## bare Co(0001), surface Co atom (bonded to H and 9 Co, and to S of the adsorbate; 0.1 Å above the adsorbate-free surface's top heavy atom) beside reacted BuSH (split into C4H9S (on Co) and H (on Co)), coverage 1.19 per nm²
RPBE ΔSCF on r²SCAN+rVV10 geometries results
remark: its lab check passed, but had no case like this; other products may be lower; about the mean of a spin-split line
Co 2p3/2 core-level shift with respect to the substrate line: -0.12 eV

## Si-terminated bare CoSi2(111) surface (outermost trilayer Si-Co-Si), surface Co atom (bonded to 7 Si, and to Cl of the adsorbate; 0.5 Å below the adsorbate-free surface's top heavy atom) beside reacted ZrCl4 (split into Cl3Zr (on Co and Si) and Cl (on Co and Si)), coverage = 0.91/nm2
PBEsol ΔSCF on r²SCAN+rVV10 geometries results
remark: its lab check passed, but had no case like this; other products may be lower
Co 2p3/2 core-level shift with respect to the substrate line: -0.26 eV

## pristine Ir(111), Co atom (bonded to 7 C, and to 2 Ir of the surface) of intact adsorbed CoCp(CO)2, coverage = 0.98/nm2
PBEsol ΔSCF on r²SCAN+rVV10 geometries results
remark: not checked against measurements; partly dissociated, with a bond stretched by over 18%; at best metastable, as a reacted form is lower; less sure for a transition metal in a compound
core-level Co 2p3/2 binding-energy shift (relative to Co bonded to 7 C in gaseous CoCp(CO)2, after adding the adsorbate-free surface's work function): -1.89 eV

## clean a-InGaZnO4 slab, Co atom (bonded to 5 C and Co; one of 2 alike) of intact adsorbed dicobalt hexacarbonyl tert-butylacetylene, coverage = 0.86/nm2
r²SCAN ΔSCF on r²SCAN+rVV10 geometries results
remark: not checked against measurements; one small patch, and a learned potential made the glass; less sure for a transition metal in a compound
core-level Co 2p3/2 binding-energy shift (relative to Co bonded to 5 C and Co in gaseous CCTBA): -0.13 eV
initial-state part of the Co 2p3/2 shift (relative to Co bonded to 5 C and Co in gaseous CCTBA): 0.74 eV
final-state (screening) part of the Co 2p3/2 shift (relative to Co bonded to 5 C and Co in gaseous CCTBA): -0.87 eV

## pristine Mo(110), Co atom (bonded to 7 C, and to 4 Mo of the surface) of intact adsorbed CoCp2, coverage = 0.89/nm2
PBEsol ΔSCF on r²SCAN+rVV10 geometries results
remark: not checked against measurements; partly dissociated, with a bond stretched by over 18%; less sure for a transition metal in a compound
core-level Co 2p3/2 binding-energy shift (relative to Co bonded to 7 C in gaseous CoCp(CO)2, after adding the adsorbate-free surface's work function): -3.11 eV

## surface-hydroxylated m-HfO2(-111) (2.3 OH_t and 2.3 OH_br per nm²), Co atom (bonded to 7 C, and to Hf of the surface) of intact adsorbed CoCp(CO)2, coverage = 0.76/nm2
HSE06 ΔSCF on r²SCAN+rVV10 geometries results
remark: not checked against measurements; a bond of the surface opens; less sure for a transition metal in a compound
core-level Co 2p3/2 binding-energy shift (relative to Co bonded to 7 C in gaseous CoCp(CO)2): -1.28 eV

## pristine Rh(111), Co atom (bonded to 5 C; one of 2 alike) of intact adsorbed dicobalt hexacarbonyl tert-butylacetylene, coverage = 1.01/nm2
r²SCAN ΔSCF on r²SCAN+rVV10 geometries results
remark: not checked against measurements; at best metastable, as a reacted form is lower; less sure for a transition metal in a compound
core-level Co 2p3/2 binding-energy shift (relative to Co bonded to 5 C and Co in gaseous CCTBA, after adding the adsorbate-free surface's work function): -2.24 eV
initial-state part of the Co 2p3/2 shift (relative to Co bonded to 5 C and Co in gaseous CCTBA, after adding the adsorbate-free surface's work function): 0.12 eV
final-state (screening) part of the Co 2p3/2 shift (relative to Co bonded to 5 C and Co in gaseous CCTBA, after adding the adsorbate-free surface's work function): -2.36 eV

## (101) surface of α-cristobalite SiO2 with a single-silanol density of 4.9 nm⁻², Co atom (in a molecule with no bond to the surface; bonded to 7 C) of intact adsorbed CoCp(CO)2, coverage = 0.61/nm2
PBEsol ΔSCF on r²SCAN+rVV10 geometries results
remark: not checked against measurements; less sure for a transition metal in a compound
core-level Co 2p3/2 binding-energy shift (relative to Co bonded to 7 C in gaseous CoCp(CO)2): 0.36 eV